1. ordered Mo0.4W0.6C in Amm2, at the lattice parameters of Ta2W3C5: HSEsol+SOC N(E) within ~0.2 eV of EF 0.129 states/eV per atom
2. W3Mo in Pm-3n: OFR2 N(E) within ~0.2 eV of EF 0.339 states/eV per atom